compound, symmetry, system, functional, remark, substitution energy [eV]
MgHg3S4, P-43m, "P substituting for S, 1 in 32", r2SCAN+D3(BJ)+SOC, doubtful: it includes the strain energy of another functional's geometry, 2.1